First-principles data

Task: estimate the HSE06 on r²SCAN geometries result for an In atom (bonded to 5 O; 3.75 Å from the defect) at an O vacancy holding one H (charge -1; as H on metal; the missing O was bonded to 2 Ga and 1 Zn; nearest metals Ga at 1.7 Å, Ga at 1.8 Å, Zn at 3.1 Å, Zn at 3.3 Å and In at 3.4 Å) in low-density amorphous InGaZnO4 (5.24 g/cm³) (remark: such values missed their lab check, which had only other elements; a learned potential made the glass; metals trap two of the electrons, and in HSE06 such forms are almost never as stable as charge +1).
Answer: ¹¹⁵In C_Q 98 MHz

Task: estimate the r²SCAN+rVV10 result for hexafluoroacetylacetone (enol) adsorbed on AlN(0001), with NH2 on three in four of the top Al atoms and NH3 on the rest (associative (non-dissociative) adsorption at 1.00 nm⁻²) (remark: the slab has an unscreened polarization field; at best metastable, as a reacted form is lower in r2SCAN+rVV10).
Answer: energy cost of deforming the surface to its adsorbed geometry 0.02 eV, E(adsorbate in adsorbed geometry) − E(relaxed free adsorbate) 0.03 eV, adsorbate-surface interaction energy E_int at the adsorbed geometry -0.77 eV and nonlocal dispersion component of E_ads -0.46 eV

Q: What does transition-state theory on ωB97M-V//PBE0-D3(BJ) give for the gas-phase reaction GeH3(SiH3) → GeH2 + SiH4 (remark: not checked against measurements; the saddle lies below the separated products)?
A: The log10 of the high-pressure-limit rate constant in s⁻¹ at 200 °C is -3.2, the log10 of the high-pressure-limit rate constant in s⁻¹ at 300 °C is -0.2 and the log10 of the high-pressure-limit rate constant in s⁻¹ at 400 °C is 1.8.

Task: estimate the DFT-LDA result for Nb,N-codoped t-Hf0.5Zr0.5O2 (P42/nmc) with 12.5% Nb on the cation sublattice and 6.25% N on the anion sublattice (zero external stress, random alloy modelled by one Hf14Zr14Nb4O60N4 SQS) (remark: not checked against measurements).
Answer: smallest pseudocubic lattice constant 5.012 angstrom, second-longest pseudocubic lattice parameter 5.014 angstrom and longest edge of the pseudocubic cell 5.127 angstrom

Task: estimate the r²SCAN ΔSCF on r²SCAN+rVV10 geometries result for a surface Al atom (bonded to 3 O, and to O of the adsorbate; 0.4 Å above the adsorbate-free surface's top heavy atom) beside reacted acetylacetone (enol) (split into C5H7O2 (on Al) and H (on O)) on bare α-Al2O3 (0001) substrate (coverage 0.73 × 10¹⁴ cm⁻²) (remark: other products may be lower).
Answer: Al 2p3/2 CLS relative to the substrate component -0.09 eV, initial-state component of the Al 2p3/2 binding energy shift with respect to the substrate line -0.42 eV and screening component of the substrate-referenced aluminum 2p3/2 binding-energy shift 0.33 eV

Q: What does r2SCAN meta-GGA give for Ti interstitial migration in ferroelectric orthorhombic HfO2 (path: the lowest for long-range travel along one line, charge +2) (remark: depends on the cell's size; a change of spin could lower the barrier; the supercell may bias an open shell's anisotropy; not checked against measurements)?
A: The migration energy Em at ΔV/V0 = -1.5% (hydrostatic) is 2.790 eV, the migration energy Em at ΔV/V0 = +1.5% (hydrostatic) is 2.868 eV, the migration energy at -2% biaxial strain in the (001) plane is 2.858 eV, the migration energy at +2% biaxial strain in the (001) plane is 2.826 eV, the migration energy at -1% strain under uniaxial stress along [100] is 2.844 eV and the migration energy at +1% strain under uniaxial stress along [100] is 2.823 eV.

Q: What does r2SCAN meta-GGA give for a Ga atom (bonded to 4 O; 2.65 Å from the defect) at interstitial H (charge +1; as a hydroxyl; nearest metals Ga at 2.3 Å, Zn at 2.5 Å, In at 2.5 Å, Ga at 2.6 Å and Zn at 2.9 Å) in amorphous phase of In-Ga-Zn-O with 2:1:2 cation stoichiometry (remark: such values missed their lab check; a learned potential made the glass)?
A: The NQCC C_Q for Ga-71 is 17.9 MHz and the electric field gradient asymmetry parameter is 0.71.

Q: What does r2SCAN meta-GGA give for a C dopant on a S site in tungstenite (WS2) (#194) (2H polytype, experimental lattice constants, charge state -2)?
A: The avg. Bader charge (3 W sites, 2.0 Å from defect center) is 1.45 e, the Q_S (Bader, single atom at r = 2.8 Å from the defect centre) is -0.70 e, the avg. Bader charge (4 S sites, 3.1 Å from defect center) is -0.72 e, the avg. Bader charge (2 S sites, 3.2 Å from defect center) is -0.72 e, the avg. Bader charge (3 W sites, 3.8 Å from defect center) is 1.37 e and the avg. Bader charge (2 S sites, 3.9 Å from defect center) is -0.68 e.

Task: estimate the PBEsol + Landauer transport result for fcc Cu Σ5 (310)[001] symmetric tilt grain boundary with Cl segregant (on Cu sites, solute coverage 2.47 atoms/nm²) (remark: the same calculation in r2SCAN missed its lab check on pure metals' clean boundaries).
Answer: change in specific resistance relative to the clean grain boundary 0.365 fΩ m², resistance-area product 0.516 fΩ m², mean probability of electron backscattering at the interface 37.2 % and area-normalised Landauer conductance, G/A 0.7202 ×10¹⁵ S/m²

Task: estimate the PBEsol on r²SCAN+rVV10 geometries result for brookite TiO2(210) (Pbca, free-standing slab, 3 cation layers) (9.2 x 5.4 x 5.1 Å reference cell for hkl, uncovered surfaces) (remark: not checked against measurements).
Answer: surface energy σ (mean of both faces) 0.76 J/m^2 and abs. face-to-face vacuum-level offset 0.00 eV

Q: What does r2SCAN meta-GGA give for Zn-Nb co-doped wurtzite GaN with 16.7% Zn and 8.33% Nb on the cation sites (no applied stress, one SQS realization with cell contents Ga36Zn8Nb4N48, uniformly poled (one domain)) (remark: the same calculation in r2SCAN+rVV10 missed its lab check)?
A: The piezoelectric charge coefficient (d33) is 3.4 pm/V, the piezoelectric charge coefficient (d31) is -1.5 pm/V, the piezoelectric charge coefficient (d15) is -2.6 pm/V and the piezoelectric strain coefficient d33,f of a laterally clamped film, along c is 2.50 pm/V.

Task: estimate the ωB97X-D3(BJ) result for gaseous AlFI2⁺ (doublet, cation of: fluorodiiodoaluminium).
Answer: Al-F internuclear distance 1.611 angstrom, distance from the aluminum centre to a ligand iodine atom 2.447 angstrom, minimum bond angle θ(F–Al–I) 137 degrees, maximum bond angle θ(F-Al-I) 138 degrees and bond angle ∠(I–Al–I) 85 degrees

Task: estimate the PBE0-D3(BJ)//ωB97X-D3(BJ) result for the gas-phase ion-pair formation e⁻ + GaMe2(OAc) → GaMe2⁺ + OAc⁻ + e⁻ (remark: not checked against measurements).
Answer: thermochemical threshold Eth(0 K) 7.68 eV

Q: What does HSE06 on r²SCAN geometries give for an O atom (of a hydroxyl; neighbours Ga at 1.89 Å (which has 4 O), Zn at 2.05 Å (3 O), Zn at 2.26 Å (5 O); H at 0.976 Å; 0.98 Å from the defect) at interstitial H (charge -1; as a hydroxyl; nearest metals Zn at 2.4 Å, Zn at 2.5 Å, Ga at 2.5 Å, Ga at 2.8 Å and In at 3.2 Å) in amorphous In-Ga-Zn oxide (In:Ga:Zn = 1:1:4) (remark: such values missed their lab check; a learned potential made the glass; it may ionize in a larger cell; metals trap two of the electrons, and in HSE06 such forms are almost never as stable as charge +1; includes a lasting rearrangement of the glass)?
A: The nuclear quadrupole coupling constant C_Q of ¹⁷O is -5.34 MHz and the electric field gradient asymmetry parameter is 0.45.

Q: What does rev-vdW-DF2 give for the reaction SiH3SiHSiH3* → SiH3SiH* + SiH3* on Ni-terminated δ-Ni2Si(100) (axes b < a < c) (remark: not checked against measurements; a bond is so stretched that an adsorbate may be little more than its pieces)?
A: The energy of reaction with all species adsorbed separately is -0.35 eV.

Task: estimate the r2SCAN meta-GGA result for a defect pair of substitutional N and substitutional Au in c-Si (charge +1, Cs symmetry, atom: the defect's N, with 3 Si as neighbours).
Answer: ωE (stiffest axis, all other atoms clamped) 580 cm⁻¹, Einstein-oscillator wavenumber ν̃_E for one atom vibrating along its second-stiffest axis in an otherwise rigid lattice 579 cm⁻¹ and Einstein wavenumber along the softest principal axis (all other atoms fixed) 327 cm⁻¹